Relaxed structures from a DFT study of these cases:
- Mg in place of one Si atom in the top plane of the Si-terminated hexagonal MoSi2(10-11) surface
- Mg in place of one Si atom 0.6 Å below the Si-terminated hexagonal MoSi2(10-11) surface
- Mg in place of one Si atom 2.7 Å below the Si-terminated hexagonal MoSi2(10-11) surface
- Mg in place of one Si atom 4.5 Å below the Si-terminated hexagonal MoSi2(10-11) surface

They can include metastable forms, forms that only their symmetry keeps from distorting, and reference structures, such as a clean host or a free molecule. Many lattices were held, and may come from another functional. Learned potentials proposed many of the starting structures, and made any amorphous part.

A slab (1 Mg, 18 Mo and 39 Si atoms), relaxed in rev-vdW-DF2 with the first 18 atoms held:
58
Lattice="8.0505 0 0 -2.6412 8.8361 0 0 0 23.8" pbc="T T F"
Si 4.406 2.539 5.5
Si 6.859 3.272 5.518
Si 3.085 6.957 5.5
Si 5.538 7.69 5.518
Si 1.932 0.578 6.096
Si 0.611 4.996 6.096
Mo 4.406 0.114 6.648
Si 6.879 0.835 6.639
Mo 3.085 4.532 6.648
Si 5.559 5.253 6.639
Mo 0.622 2.592 7.217
Mo -0.699 7.01 7.217
Si 3.085 2.107 7.795
Mo 5.548 2.862 7.786
Si 1.764 6.525 7.795
Mo 4.228 7.28 7.786
Si 0.632 0.189 8.338
Si -0.689 4.607 8.338
Si 5.499 0.482 8.892
Si 1.746 4.175 8.876
Si 4.177 4.893 8.899
Si 0.428 8.593 8.869
Si 7.312 2.186 9.505
Si 5.986 6.6 9.499
Si 2.881 6.861 10.048
Mo 1.733 1.72 10.07
Si 4.207 2.44 10.051
Mo 0.407 6.139 10.064
Mo 5.987 4.204 10.611
Mo 4.656 8.627 10.606
Mo 4.185 0.037 11.178
Si 0.4 3.703 11.248
Mo 2.854 4.468 11.196
Si -0.921 8.126 11.205
Si 4.641 6.183 11.736
Si 5.959 1.78 11.753
Si 0.33 1.341 12.336
Si -0.978 5.772 12.31
Si 2.79 2.106 12.381
Si 1.509 6.49 12.38
Si 4.585 3.81 13.043
Si 3.278 8.237 13.03
Mo 7.028 3.318 13.41
Mo 5.717 7.724 13.359
Si 0.14 8.465 13.505
Si 1.444 4.04 13.622
Mo 4.586 1.344 14.032
Mo 3.32 5.78 14.108
Mo 1.464 1.578 14.514
Mo 0.116 6.116 14.503
Si 5.809 5.334 14.713
Si 7.078 0.975 14.838
Si 3.217 3.286 15.211
Si 1.891 7.797 15.159
Si 4.526 7.499 15.716
Si -1.167 8.015 15.729
Si 5.693 2.884 15.806
Mg 0.238 3.591 16.146

A slab (1 Mg, 18 Mo and 39 Si atoms), relaxed in rev-vdW-DF2 with the first 18 atoms held:
58
Lattice="8.0505 0 0 -2.6412 8.8361 0 0 0 23.8" pbc="T T F"
Si 4.406 2.539 5.5
Si 6.859 3.272 5.518
Si 3.085 6.957 5.5
Si 5.538 7.69 5.518
Si 1.932 0.578 6.096
Si 0.611 4.996 6.096
Mo 4.406 0.114 6.648
Si 6.879 0.835 6.639
Mo 3.085 4.532 6.648
Si 5.559 5.253 6.639
Mo 0.622 2.592 7.217
Mo -0.699 7.01 7.217
Si 3.085 2.107 7.795
Mo 5.548 2.862 7.786
Si 1.764 6.525 7.795
Mo 4.228 7.28 7.786
Si 0.632 0.189 8.338
Si -0.689 4.607 8.338
Si 5.498 0.484 8.895
Si 1.747 4.171 8.875
Si 4.176 4.891 8.896
Si 0.426 8.595 8.869
Si 7.309 2.189 9.509
Si 5.983 6.597 9.499
Si 2.876 6.856 10.047
Mo 1.728 1.718 10.072
Si 4.198 2.441 10.06
Mo 0.404 6.135 10.069
Mo 5.981 4.204 10.614
Mo 4.651 8.622 10.612
Mo 4.175 0.047 11.182
Si 0.411 3.714 11.243
Mo 2.861 4.454 11.186
Si -0.925 8.12 11.209
Si 4.63 6.184 11.738
Si 5.95 1.779 11.753
Si 0.335 1.35 12.303
Si -0.988 5.757 12.327
Si 2.801 2.093 12.437
Si 1.451 6.505 12.38
Si 3.266 8.231 13.002
Si 4.55 3.799 13.082
Mo 7.052 3.314 13.386
Mo 5.728 7.721 13.368
Si 0.135 8.473 13.52
Si 1.541 4.025 13.625
Mo 3.27 5.872 14
Mo 4.644 1.325 14.085
Mo 1.362 1.58 14.505
Mo 0.069 6.049 14.548
Si 7.079 0.902 14.742
Si 5.696 5.288 14.777
Si 1.878 7.772 15.149
Si 5.886 3.009 15.749
Mg 3.201 3.388 15.704
Si 4.506 7.42 15.713
Si -1.182 8.034 15.741
Si 0.17 3.558 15.754

A slab (1 Mg, 18 Mo and 39 Si atoms), relaxed in rev-vdW-DF2 with the first 18 atoms held:
58
Lattice="8.0505 0 0 -2.6412 8.8361 0 0 0 23.8" pbc="T T F"
Si 4.406 2.539 5.5
Si 6.859 3.272 5.518
Si 3.085 6.957 5.5
Si 5.538 7.69 5.518
Si 1.932 0.578 6.096
Si 0.611 4.996 6.096
Mo 4.406 0.114 6.648
Si 6.879 0.835 6.639
Mo 3.085 4.532 6.648
Si 5.559 5.253 6.639
Mo 0.622 2.592 7.217
Mo -0.699 7.01 7.217
Si 3.085 2.107 7.795
Mo 5.548 2.862 7.786
Si 1.764 6.525 7.795
Mo 4.228 7.28 7.786
Si 0.632 0.189 8.338
Si -0.689 4.607 8.338
Si 5.493 0.476 8.893
Si 1.747 4.174 8.875
Si 4.171 4.905 8.903
Si 0.418 8.597 8.859
Si 7.299 2.184 9.508
Si 5.983 6.592 9.51
Si 4.201 2.437 10.049
Mo 1.724 1.732 10.064
Mo 0.405 6.121 10.068
Si 2.877 6.876 10.086
Mo 5.963 4.2 10.625
Mo 4.687 8.63 10.573
Mo 4.119 0.053 11.137
Si 0.392 3.687 11.22
Mo 2.855 4.457 11.197
Si -0.919 8.11 11.221
Si 5.94 1.745 11.754
Si 4.632 6.222 11.787
Si 0.322 1.305 12.344
Si -0.959 5.759 12.322
Si 2.799 2.085 12.389
Si 1.487 6.499 12.405
Si 4.59 3.81 13.015
Mg 3.305 8.253 13.024
Mo 7.049 3.295 13.389
Mo -2.194 7.706 13.407
Si 1.461 4.05 13.527
Si 0.22 8.493 13.53
Mo 3.292 5.725 14.127
Mo 4.59 1.447 14.177
Mo 1.43 1.648 14.557
Mo 0.091 6.05 14.573
Si 7.102 1.014 14.836
Si 5.764 5.321 14.769
Si 3.207 3.361 15.175
Si 1.861 7.744 15.226
Si 4.479 7.47 15.631
Si 5.857 3.065 15.787
Si 0.157 3.618 15.761
Si -1.175 8.074 15.778

A slab (1 Mg, 18 Mo and 39 Si atoms), relaxed in rev-vdW-DF2 with the first 18 atoms held:
58
Lattice="8.0505 0 0 -2.6412 8.8361 0 0 0 23.8" pbc="T T F"
Si 4.406 2.539 5.5
Si 6.859 3.272 5.518
Si 3.085 6.957 5.5
Si 5.538 7.69 5.518
Si 1.932 0.578 6.096
Si 0.611 4.996 6.096
Mo 4.406 0.114 6.648
Si 6.879 0.835 6.639
Mo 3.085 4.532 6.648
Si 5.559 5.253 6.639
Mo 0.622 2.592 7.217
Mo -0.699 7.01 7.217
Si 3.085 2.107 7.795
Mo 5.548 2.862 7.786
Si 1.764 6.525 7.795
Mo 4.228 7.28 7.786
Si 0.632 0.189 8.338
Si -0.689 4.607 8.338
Si 5.497 0.484 8.903
Si 1.735 4.167 8.918
Si 4.152 4.91 8.895
Si 0.427 8.584 8.886
Si 7.302 2.175 9.506
Si 5.976 6.601 9.504
Mo 1.75 1.663 10.046
Mo 0.405 6.207 10.04
Si 4.199 2.426 10.062
Si 2.883 6.865 10.057
Mo 5.895 4.218 10.578
Mo 4.64 8.62 10.624
Mo 4.185 0.051 11.217
Mg 0.392 3.727 11.223
Mo 2.925 4.494 11.215
Si -0.927 8.122 11.222
Si 5.981 1.809 11.745
Si 4.65 6.206 11.74
Si -0.987 5.733 12.32
Si 0.326 1.336 12.355
Si 2.752 2.114 12.388
Si 1.475 6.463 12.384
Si 4.569 3.807 13.044
Si 3.256 8.228 13.032
Mo 5.719 7.727 13.386
Mo 6.996 3.298 13.48
Si 0.143 8.464 13.531
Si 1.45 4.052 13.577
Mo 4.589 1.359 14.099
Mo 3.283 5.785 14.114
Mo 1.409 1.618 14.58
Mo 0.079 6.056 14.563
Si 7.054 0.922 14.792
Si 5.743 5.322 14.776
Si 3.212 3.343 15.192
Si 1.884 7.767 15.179
Si 5.806 3.031 15.798
Si 0.134 3.606 15.808
Si 4.512 7.468 15.751
Si -1.185 8.026 15.759
